| formula | symmetry | method | remark | result |
|---|---|---|---|---|
| Ca2ZnAs2 | Cmc21 | GGA-PBEsol | - | hole mass (harmonic mean over directions) 0.258 m_e; shear modulus (Hill average) 31.96 GPa; Young's modulus (Hill average) 79.40 GPa; highest zone-centre vibration of the computed cell 258.4 cm⁻¹; Poisson's ratio (Hill average) 0.242; longitudinal speed of sound in a polycrystal 4.694 km/s |
| Bi$_2$Lu$_3$La$_3$O$_6$ | #8 | HSE | - | hole mass (harmonic mean over directions) 0.292 m_e; energy of mixing from La3BiO3 and Lu3BiO3 in the C2/m structure 36.05 meV/atom |
| ordered AlP$_{0.25}$As$_{0.5}$Sb$_{0.25}$ | #160 | SOGGA | doubtful: the gap is so narrow that the bands may be inverted | hole mass (harmonic mean over directions) 0.262 m_e |
| Rb2AsBr5 | I4mm, no. 107 | BLYP | - | hole mass (harmonic mean over directions) 3.219 m_e; shear modulus (Hill average) 3.54 GPa; Young's modulus (Hill average) 9.05 GPa; elastic constant C11 12.22 GPa; elastic constant C12 4.16 GPa; elastic constant C13 4.39 GPa |
| ordered PbS$_{0.2}$Se$_{0.4}$Te$_{0.4}$ | #160 | r²SCAN | - | hole mass (harmonic mean over directions) 0.157 m_e |
| ScInWO6 | P-31c | r2SCAN+D3(BJ)-ATM | doubtful | hole mass (harmonic mean over directions) 1.987 m_e |
| AlHgSI | #156 | WC | - | hole mass (harmonic mean over directions) 0.545 m_e |
| Al$_4$NAs$_2$P | #156 | r²SCAN | doubtful: the gap is so narrow that the bands may be inverted | hole mass (harmonic mean over directions) 0.351 m_e |
| Sc2GeS | I-42d | r²SCAN | - | hole mass (harmonic mean over directions) 1.167 m_e |
| magnesium orthogermanate | #36 | r2SCAN+D3(BJ) | - | hole mass (harmonic mean over directions) 1.765 m_e |
| Bi$_3$AsS$_3$Te$_3$ | #6 | MS-B86bl | - | hole mass (harmonic mean over directions) 0.231 m_e |
| VZnAgS$_2$O$_2$ | #5 | r²SCAN | - | hole mass (harmonic mean over directions) 0.771 m_e; shear modulus (Hill average) 14.40 GPa; Young's modulus (Hill average) 36.98 GPa; highest zone-centre vibration of the computed cell 834.9 cm⁻¹; energy of mixing from AgZnVO4 and AgZnVS4 in the I-4 structure -10.89 meV/atom; Poisson's ratio (Hill average) 0.284 |
| CdBa$_2$O$_3$ | #15 | r²SCAN | doubtful | hole mass (harmonic mean over directions) 2.149 m_e |
| GaAl2B2P5 | R3m | mTASK | - | hole mass (harmonic mean over directions) 0.366 m_e |
| Al$_2$Cs$_2$As$_2$S | #12 | TM | - | hole mass (harmonic mean over directions) 0.514 m_e |
| GaScO$_3$ | #155 | r²SCAN | doubtful | hole mass (harmonic mean over directions) 1.420 m_e |
| HgCdBeS$_3$ | #156 | GGA-PBEsol | - | hole mass (harmonic mean over directions) 0.324 m_e; shear modulus (Hill average) 19.82 GPa; Young's modulus (Hill average) 54.00 GPa; elastic constant C11 82.25 GPa; elastic constant C12 48.48 GPa |
| ZrSr$_6$Se$_8$ | #225 | GGA-PBEsol | - | hole mass (harmonic mean over directions) 0.525 m_e; shear modulus (Hill average) 25.85 GPa; Young's modulus (Hill average) 64.18 GPa; elastic constant C11 92.87 GPa; elastic constant C12 15.56 GPa |
| GaMg$_2$AgO$_4$ | #121 | r²SCAN | - | hole mass (harmonic mean over directions) 2.317 m_e |
| AlGa$_4$ScSb$_6$ | #156 | GGA-PBEsol | - | hole mass (harmonic mean over directions) 0.141 m_e |
| Cd2Mg2SSe3 | P3m1 | GGA-PBEsol | - | hole mass (harmonic mean over directions) 0.386 m_e; shear modulus (Hill average) 15.23 GPa; Young's modulus (Hill average) 41.61 GPa; elastic constant C11 73.63 GPa; elastic constant C12 44.19 GPa |
| VAlCa$_2$O$_6$ | #225 | GGA-PBEsol | doubtful | hole mass (harmonic mean over directions) 1.046 m_e |
| Pb$_4$SO$_3$ | #6 | rVV10 | - | hole mass (harmonic mean over directions) 1.455 m_e; highest zone-centre vibration of the computed cell 384.7 cm⁻¹ |
| NaCsSe | #187 | MS-B86bl | - | hole mass (harmonic mean over directions) 0.997 m_e |